Calculated properties

When C on Al's site next to C on Al's site in alpha-Al2O3 [R-3c] (charge -2, atom: O with 1 C at 1.42 Å and 3 Al at 1.92 to 2.20 Å, 1.4 Å from the defect) is calculated with r²SCAN ΔSCF (remark: such values missed their lab check), the O 1s core-level shift (CLS) referenced to the ideal bulk crystal is 1.09 eV, the initial-state contribution to the O 1s core-level shift relative to the perfect crystal is 1.28 eV and the ΔE_B(O 1s) due to final-state effects (vs. the pristine host) is -0.19 eV.

We ran RPBE//rev-vdW-DF2 on the reaction RhCl(CO)2* + SiCl3* → Rh(CO)2* + SiCl4* on Si-terminated MnP-type RhSi(011) (axes b < a < c) (remark: the path may rise further; only an estimate, as no saddle converged) and found that its barrier height from the separately adsorbed reactants is 0.34 eV.

When H_i in a supercell of amorphous Al2O3 between TiN(001) electrode slabs (at interface 1, 1.1 Å away from the last atomic plane of the electrode, 8.6×10¹³ cm⁻²) is calculated with r2SCAN (remark: one site in one model; not checked against measurements), the defect formation energy at the electrode Fermi level, referenced to H2 molecules is 0.95 eV.

When Al(CH2CHCH2)(C2H5)2(ads) → Al(C2H5)2(ads) + CH2CHCH2(ads) on mixed-terminated (Al/Ir) IrAl(110) is calculated with r²SCAN+rVV10//rev-vdW-DF2 (remark: this method puts whole depositions too far uphill), the reaction energy for separately adsorbed reactants and products is -0.46 eV.

When a freestanding ZrO2 membrane with (001) faces and 6 cation layers, derived from the polar oIII polymorph (Pca2_1) (polar axis along c, 1×2 supercell (53 Å²) with 2 OH⁻ adsorbed on the positive surface and 2 H⁺ on the negative surface, 1 Sr substituting for Zr and 1 oxygen vacancy, dopants in the outermost cation layer of the negative polar surface) is calculated with r²SCAN+rVV10 (remark: not checked against measurements), the doping reaction energy (reactant: rock-salt SrO, by-product: monoclinic ZrO2) is -1.432 eV per Sr.

When an isolated TiO2(001) slab of 6 cation layers cleaved from bulk anatase (I41/amd) (2×2 supercell, 1 H2O adsorbed on each surface per 57 Å² cell) is calculated with LDA on r²SCAN+rVV10 geometries (remark: the same calculation in r2SCAN+rVV10 missed its lab check), the γ_surf (mean of both faces, relative to the crystal and free H2O at 0 K) is 0.8 J m-2 and the energy of adsorption on the initially bare film, per H2O (negative when energetically favoured) is -1.720 eV.

We ran r2SCAN on substitutional iridium (Ir_Ge) in diamond-cubic Ge [Fd-3m, No. 227] (total spin moment of 0 μB in the +1 charge state and 1 μB in the 0 charge state) (remark: such barriers missed their lab check, and real ones can be far lower) and found that its Marcus-theory energy barrier to electron capture, initial charge +1 is 1.09 eV, its classical hole capture barrier at charge 0 from the configuration coordinate diagram is 0.21 eV and its Marcus hole-capture barrier, q = 0 is 0.19 eV.

When the removal of one chlorine atom from an isolated WCl6 molecule to leave WCl5 is calculated with B2GP-PLYP-D3(BJ)//ωB97X-D3(BJ) (remark: not checked against measurements), the BDE(0 K) is 2.31 eV.

We ran HSE06 ΔSCF on r²SCAN+rVV10 geometries on a C atom (bonded to 3 H and N) of gaseous N-methylmethanimine (MeNCH2) (isolated-molecule calculation) and found that its C 1s core ionization energy (vacuum-level reference, calibrated using one measured peak) is 291.61 eV and its E_B(C 1s) − E_B(C 1s of C bonded to 4 H in gas-phase CH4) is 0.77 eV.

We ran r²SCAN on r²SCAN+rVV10 geometries on a C atom (in C3CoNO4; bonded to O and Co; one of 3 alike) of reacted Co(CO)3(NO) (inserted into a surface Si-Si bond) on 2×1-reconstructed Si(100) slab with both atoms of every dimer singly H-terminated (coverage 0.85 × 10¹⁴ cm⁻²) (remark: other products may be lower; less sure, as electrons probably drifted into a level that the hole pulls down) and found that its Bader atomic charge q(C) in the core-hole final state, hole charge counted is 0.38 e and its core-hole-induced increase in the adsorbate's Bader electron count (overestimates CT) is 0.40.

We ran r2SCAN on H interstitial close to the Si(001)/Si4O5N2 interface (2.4 Å into the Si from interface 1, bonded to 2 Si at charge +1, bonded to 1 Si at charge -1, Fermi level at the VBM of Si, against H2 molecules) (remark: one site in one model; not checked against measurements) and found that its defect formation energy E_f for q = 0 is 1.55 eV.

When LiPd [P-6m2, No. 187] (cell and coordinates from the r²SCAN meta-GGA) is calculated with PBEsol + Boltzmann transport with a constant relaxation time (remark: the same calculation in r2SCAN missed its lab check on Hall coefficients for a constant mean free path; so anisotropic that a polycrystal's value can lie far from the mean), the low-field Hall coefficient R_0 for H ∥ a at T = 295 K is -1.22 ×10⁻¹⁰ m³/C, the weak-field ordinary Hall constant at 295 K for a c-axis field (positive if hole-like) is -1.67 ×10⁻¹⁰ m³/C and the ordinary Hall effect (OHE) coefficient averaged over orientations at 295 K (weak field, negative for electrons) is -1.37 ×10⁻¹⁰ m³/C.

When a free pair of neutral bromine and osmium atoms (energy: CM frame, scattering: classical, potential: repulsive part, state: lowest found) is calculated with scalar-relativistic PBE0 (remark: not checked against measurements), the transport cross section at 100 eV is 4.84 Å², the transport cross section at 300 eV is 3.17 Å², the transport cross section at 1000 eV is 1.80 Å² and the transport cross section at 3000 eV is 0.997 Å².

When gaseous Ta(OMe)5 (name: pentamethoxotantalum) is calculated with PBE0-D3(BJ)//ωB97X-D3(BJ) (remark: not checked against measurements; the ion is at best metastable), the EA_ad is -0.30 eV and the negative-ion vertical detachment energy is 0.53 eV.

We ran r2SCAN on a substitutional boron impurity at the germanium site (B_Ge) in rutile GeO2 (remark: this charge state isn't settled) and found that its closest boron–oxygen distance, charge state -1 is 1.41 Å and its off-center displacement of B (charge state -1) is 0.91 Å.

When the reaction MoCl5 → MoCl4* + Cl* at a full inhibitor layer of acetic acid (bound by AcOH + OH* → C2H3O2* + H2O; 3.8 per nm²) on disordered RuO2 layer on Ru(0001), with 3.8 OH per nm² (a model of ruthenium's native oxide) (1.57 nm² cell, gas at 10 Pa) is calculated with transition-state theory on rev-vdW-DF2//r²SCAN+rVV10 (remark: not checked against measurements; its electronic state is in doubt; one patch of a glass that a learned potential made; other bonds change too; the product can fall back, so it assumes a further step that takes 1 s; with estimated vibrations), the lg(r_net / s⁻¹) per site, competing pathways excluded, T = 250 °C is -0.3, the lg(r_net / s⁻¹) per site, competing pathways excluded, T = 400 °C is -3.5 and the lg(r_net / s⁻¹) per site, competing pathways excluded, T = 550 °C is -5.5.

We ran PBEsol on wurtzite ZnO with Mg on 33.3% of the cation sites ((0001) film at +1% biaxial strain, one quasi-random Zn32Mg16O48 cell, uniform polarization reversal through the layered hexagonal structure) (remark: not checked against measurements) and found that its energy barrier to polarisation reversal, ΔE_b is 148.7 meV per formula unit and its energy of the switched state relative to the initial state, with the dopant sites unchanged is -0.1 meV per formula unit.

When the gas-phase reaction In(NMe2)3 + H2O → In(NMe2)2(OH) + HNMe2 is calculated with CCSD(T)//PBE0-D3(BJ) (remark: not checked against measurements), the reaction enthalpy at 298 K is -23.6 kJ mol⁻¹.

We ran scalar-relativistic r²SCAN on a free pair of neutral sodium and palladium atoms (energy: CM frame, scattering: classical, potential: repulsive part, state: lowest found) (remark: not checked against measurements) and found that its transport cross section at 100 eV is 3.41 Å², its transport cross section at 300 eV is 2.01 Å², its transport cross section at 1000 eV is 1.00 Å² and its transport cross section at 3000 eV is 0.474 Å².

When the gas-phase dissociative ionization e⁻ + BiMe2 → BiMe + CH3⁺ + 2 e⁻ is calculated with PBE0-D3(BJ)//ωB97X-D3(BJ) (remark: not checked against measurements), the thermochemical reaction threshold ΔE(0 K) is 11.77 eV.

We ran r2SCAN on an In atom (with a share of the trapped electrons; neighbours O at 2.06, 2.13 and 2.32 Å; nearest metal In at 2.83 Å; 2.84 Å from the defect) at interstitial H (charge -1; as a hydroxyl; nearest metals Ga at 2.4 Å, Zn at 2.4 Å, Ga at 2.6 Å, In at 2.8 Å and Zn at 2.9 Å) in amorphous indium gallium zinc oxide with an atomic ratio of In:Ga:Zn = 2:2:1 (remark: such values missed their lab check, which had only other elements; a learned potential made the glass; it may ionize in a larger cell; metals trap two of the electrons, and in HSE06 such forms are almost never as stable as charge +1) and found that its QCC C_Q for In-115 is -349 MHz and its EFG asymmetry parameter η is 0.82.

We ran detailed balance with unit sticking on optB88-vdW//rev-vdW-DF2 on CH3F/δ-Ni2Si(100) (Ni-terminated, axes b < a < c) (remark: the same calculation in rev-vdW-DF2 missed its lab check on binding energies) and found that its log₁₀ of the desorption rate coefficient in s⁻¹ at 200 °C is 10.9, its log₁₀ of the desorption rate coefficient in s⁻¹ at 300 °C is 11.5 and its log₁₀ of the desorption rate coefficient in s⁻¹ at 400 °C is 11.9.

When the dissociation of adsorbed Ti(C2H5)(CH3)Cl2 into adsorbed Ti(CH3)Cl2 and C2H5 on the Al-terminated Al3Ti(110) surface is calculated with RPBE//rev-vdW-DF2 (remark: this method puts whole depositions too far uphill), the reaction energy for separately adsorbed reactants and products is -0.03 eV.

We ran ωB97M-V//ωB97X-D3(BJ) on the gas-phase dissociation PO(OMe)⁻ → P(OMe) + O⁻ (remark: not checked against measurements) and found that its dissociation energy at 0 K is 5.97 eV.